formula  case  functional  remark  binding energy of the reactant to the surface (negative if bound) [eV]  reaction energy with reactants and products at infinite separation [eV]  energy of the separated products relative to the separated reactants for the best site identified [eV]  reaction energy from isolated reactants to adsorbed products (before desorption) [eV]  gaseous product desorption energy [eV]
α-cristobalite SiO<sub>2</sub>(101) with a single-silanol density of 4.9 nm⁻²  reaction O-Zr(NEtMe)3* + H2S → O-Zr(NEtMe)2(SH)* + HNEtMe (co-reactant's ligand exchange; following O-H* + Zr(NEtMe)4 → O-Zr(NEtMe)3* + HNEtMe; the grafted Zr is bonded to one O and one OH of the surface), 1.63 nm² cell  r2SCAN+rVV10  not checked against measurements  -0.50  -0.22  -0.51  -1.19  0.97